Computed values

With PBE, we obtain for AlGaAsP (I212121) an E_f of -0.47 eV/atom.
With PET-OMat-S (machine-learned potential), we obtain for vanadium incorporated on the Ti sublattice in TiSi (Cmmm) (under +1.2% of biaxial strain in the (100) plane, 1 in 16) a substitution energy of 0.54 eV.